First-principles data

- diamond cubic Si (Fd-3m), Se on Si's site next to interstitial Ni, net spin 1 μB at charge +1 and 0 μB at charge 0: DD-r2SCAN (remark: such values missed their lab check) 0 K emission peak width (FWHM) for capture of a CBM electron by the +1 charge state 0.06 eV, spectral width of the emission at T = 0 K (h⁺ capture, initial q = 0) 0.07 eV
- sinoite (disilicon dinitride oxide), silicon-site manganese, net spin 2 μB at charge +1 and 3 μB at charge 0: r2SCAN (remark: such values missed their lab check) 0 K emission peak width (FWHM) for capture of a CBM electron by the +1 charge state 0.57 eV
- alpha-quartz silicon(IV) oxide (P3221), silicon-site technetium, net spin 3 μB at charge 0 and 4 μB at charge -1: HISS (remark: such values missed their lab check) 0 K emission peak width (FWHM) for capture of a CBM electron by the 0 charge state 0.58 eV, spectral width of the emission at T = 0 K (h⁺ capture, initial q = -1) 0.63 eV
- wurtzite ZnO (P63mc), Ni on Zn's site, net spin 3 μB at charge +1 and 2 μB at charge 0: HISS (remark: such values missed their lab check) 0 K emission peak width (FWHM) for capture of a CBM electron by the +1 charge state 0.60 eV
- alpha-aluminum(III) oxide (R-3c), hydrogen–silicon complex (H_i–Si_Al), net spin 1 μB at charge -1 and 0 μB at charge -2, in a metastable form at charge -2: HSE06 (remark: such values missed their lab check) spectral width of the emission at T = 0 K (h⁺ capture, initial q = -2) 0.82 eV
- 4H-carborundum, magnesium–boron complex (Mg_Si–B_C), on the hexagonal site of Si and the quasi-cubic site of C, net spin 2 μB at charge +1 and 1 μB at charge 0, in a metastable form at charge +1: HSE06 (remark: one charge is never the lowest (negative U); such values missed their lab check) 0 K emission peak width (FWHM) for capture of a CBM electron by the +1 charge state 0.35 eV
- baddeleyite-type hafnium(IV) oxide, vacancy–tungsten complex (Vac_Hf–W_Hf), net spin 2 μB at charge +2 and 1 μB at charge +1: HISS (remark: the same atoms are lower as another defect; the pair isn't bound at some charges; such values missed their lab check) 0 K emission peak width (FWHM) for capture of a CBM electron by the +2 charge state 0.60 eV
- monoclinic zirconium(IV) oxide, oxygen-site nitrogen, on the O site with 3 Zr neighbours at a mean 2.09 Å, net spin 1 μB at charge +2 and 0 μB at charge +1, in a metastable form at charge +1: HSE06 (remark: it has rearranged away from the named sites; one charge is never the lowest (negative U); such values missed their lab check) 0 K emission peak width (FWHM) for capture of a CBM electron by the +2 charge state 0.44 eV
- indium gallium zinc oxide (P2/m), vacancy–zinc complex (Vac_Ga–Zn_Ga), with its cations ordered, net spin 0 μB at charge -2 and 1 μB at charge -3, in a metastable form at charge -2: r2SCAN (remark: one charge is never the lowest (negative U); may be a broken-symmetry spin state; the pair isn't bound at some charges; such values missed their lab check) spectral width of the emission at T = 0 K (h⁺ capture, initial q = -3) 0.34 eV
- beta-Si3N4 (P63/m), O on N's site next to a vacancy of N, on the N site with 3 Si neighbours at a mean 1.73 Å and the N site with 3 Si neighbours at a mean 1.74 Å, net spin 1 μB at charge +1 and 0 μB at charge 0: HISS (remark: one charge is never the lowest (negative U); such values missed their lab check) 0 K emission peak width (FWHM) for capture of a CBM electron by the +1 charge state 0.66 eV, spectral width of the emission at T = 0 K (h⁺ capture, initial q = 0) 0.62 eV
- wurtzite GaN (P63mc), Si on Ga's site next to a vacancy of Ga, net spin 2 μB at charge 0 and 1 μB at charge -1: HISS (remark: the spin is unsure; such values missed their lab check) 0 K emission peak width (FWHM) for capture of a CBM electron by the 0 charge state 0.45 eV, spectral width of the emission at T = 0 K (h⁺ capture, initial q = -1) 0.43 eV
- HfZrO4 (Pc), F on O's site next to interstitial H, on the O site with 1 Hf + 2 Zr neighbours at a mean 2.11 Å, net spin 1 μB at charge -1 and 0 μB at charge -2: HSE06 (remark: one charge is never the lowest (negative U); one vibration describes it poorly; the host also self-traps holes; such values missed their lab check) spectral width of the emission at T = 0 K (h⁺ capture, initial q = -2) 0.43 eV
- rutile titanium(IV) oxide, titanium-site technetium, net spin 1 μB at charge +2 and 2 μB at charge +1: HSE06 (remark: depends on the cell's size; such values missed their lab check) 0 K emission peak width (FWHM) for capture of a CBM electron by the +2 charge state 0.49 eV
- zinc-blende aluminium arsenide, arsenic-site oxygen, net spin 0 μB at charge +1 and 1 μB at charge 0: HSE06 (remark: such values missed their lab check) 0 K emission peak width (FWHM) for capture of a CBM electron by the +1 charge state 0.13 eV, spectral width of the emission at T = 0 K (h⁺ capture, initial q = 0) 0.26 eV
- A-type lanthanum sesquioxide, lanthanum-site carbon, net spin 0 μB at charge +1 and 1 μB at charge 0: HISS (remark: one charge is never the lowest (negative U); the host also self-traps holes; such values missed their lab check) spectral width of the emission at T = 0 K (h⁺ capture, initial q = 0) 0.47 eV
- wurtzite aluminium nitride, vacancy–silicon complex (Vac_Al–Si_Al), net spin 2 μB at charge 0 and 1 μB at charge -1: r2SCAN (remark: such values missed their lab check) 0 K emission peak width (FWHM) for capture of a CBM electron by the 0 charge state 0.44 eV, spectral width of the emission at T = 0 K (h⁺ capture, initial q = -1) 0.47 eV